C₆H₁₈B₃Cl₆N₃Ge₃ (R3c) | LDA (remark: doubtful) | hole effective mass (harmonic mean over directions): 4.855 mₑ
SrSi₄O₉ (C2) | r²SCAN (remark: doubtful) | hole effective mass (harmonic mean over directions): 2.225 mₑ
KRb₅Ag₂Br₄ (C2/m) | HSE (remark: doubtful) | hole effective mass (harmonic mean over directions): 1.392 mₑ
Cd₂Mn₂SSe₃ (P1), +2.4% strain along the [001] axis, no transverse cell relaxation | AK13 | hole effective mass (harmonic mean over directions): 1.026 mₑ | largest local spin magnetic moment μ_spin: 4.515 Bohr magnetons
CuC₆F₅ (Cmcm) | rev-vdW-DF2 (remark: doubtful) | hole effective mass (harmonic mean over directions): 1.201 mₑ
CaOF (C2/m), biaxial ε_∥ = +1.2%, (001) plane | PBEsol+D3(BJ)-ATM (remark: doubtful) | hole effective mass (harmonic mean over directions): 7.824 mₑ
C₄H₂₀Cl₆Ir₂O₆ (P-1), pressurized to 4 GPa | rVV10 (remark: doubtful) | hole effective mass (harmonic mean over directions): 5.165 mₑ
Cu2ZnTiS4 (I-4) | r²SCAN+D3(BJ) (remark: doubtful) | hole effective mass (harmonic mean over directions): 1.201 mₑ
CS₂ (Cmce), pressurized to 1 GPa | rVV10 (remark: doubtful) | hole effective mass (harmonic mean over directions): 0.859 mₑ
Ba₂ZnF₆ (I4/mmm), biaxial ε_∥ = -3%, (110) plane | GGA-PBEsol (remark: doubtful) | hole effective mass (harmonic mean over directions): 3.660 mₑ
Mg2TiSiN4 (Pmc21) | TM (remark: doubtful) | hole effective mass (harmonic mean over directions): 1.842 mₑ
Cd₂HgSnTe₄ (P1) | GGA-PBEsol | hole effective mass (harmonic mean over directions): 0.340 mₑ
CsNaPdSi₂ (P-6m2) | LDA (remark: doubtful: the gap is so narrow that the bands may be inverted) | hole effective mass (harmonic mean over directions): 0.417 mₑ
ordered Sn₀.₅Si₂.₅N₄ (F-43m) | GGA-PBEsol | hole effective mass (harmonic mean over directions): 0.866 mₑ | shear modulus (VRH average): 185.3 GPa | Hill-averaged Young's modulus: 453.9 GPa | c11: 425.6 GPa | c12: 199.2 GPa
SnCd₂HgS₄ (I-42m) | LDA | hole effective mass (harmonic mean over directions): 0.983 mₑ
Bi₃InS₆ (R3m) | rMS-RPBEl | hole effective mass (harmonic mean over directions): 0.970 mₑ
TlSbSeTe (R3m) | r²SCAN (remark: doubtful: the gap is so narrow that the bands may be inverted) | hole effective mass (harmonic mean over directions): 0.140 mₑ
Mg₃Cd₄Se₇ (R3m), at the lattice parameters of Mg₃Zn₄Se₇ | HLE16 | hole effective mass (harmonic mean over directions): 0.635 mₑ
K₃GaH₂F₄ (C2/m) | GGA-PBEsol | hole effective mass (harmonic mean over directions): 2.474 mₑ
NaCu2VS4 (P-42m), +1.2% uniaxial strain along [110] | GLLB-SC (remark: doubtful) | hole effective mass (harmonic mean over directions): 0.832 mₑ
Pb₄Sb₆S₁₃ (P1), pressurized to 1.5 GPa | SG4 | hole effective mass (harmonic mean over directions): 1.113 mₑ
Ba₃ZrTi₂O₉ (P-3m1) | AM05 | hole effective mass (harmonic mean over directions): 1.135 mₑ
C₃H₇NO₂ (P-1) | r²SCAN+D3(BJ) (remark: doubtful: two programs disagree under rVV10) | hole effective mass (harmonic mean over directions): 7.659 mₑ
VS₂H (R3m) | r²SCAN+D3(BJ) | hole effective mass (harmonic mean over directions): 2.357 mₑ
Sn₂GeS₆ (R-3), pressurized to 1 GPa | r²SCAN+rVV10 | hole effective mass (harmonic mean over directions): 0.920 mₑ
TeOI₂ (Pmmn) | r²SCAN+D3(BJ) | hole effective mass (harmonic mean over directions): 0.927 mₑ | shear modulus (VRH average): 8.93 GPa | Hill-averaged Young's modulus: 22.37 GPa | Poisson's ratio (Hill): 0.252
Cd₃Be₂STe₄ (Cm) | r²SCAN+D3(BJ) (remark: doubtful) | hole effective mass (harmonic mean over directions): 0.325 mₑ
RbLi2BrCl2 (Immm), +1.6% uniaxial strain along [010], other dimensions held | GGA-PBEsol (remark: doubtful) | hole effective mass (harmonic mean over directions): 1.435 mₑ
LiGaS₂ (I-42d) | vdW-DF3-opt2 | hole effective mass (harmonic mean over directions): 0.587 mₑ
GaSb₃S₂Se₂Te₂ (Cm) | r²SCAN+D3(BJ) | hole effective mass (harmonic mean over directions): 0.402 mₑ
C2As2F12N2Te4 (P21/c), at 4 GPa | HSE06+D3(BJ) (remark: doubtful) | hole effective mass (harmonic mean over directions): 2.013 mₑ
CI5NS2 (P-1) | LDA (remark: doubtful) | hole effective mass (harmonic mean over directions): 4.456 mₑ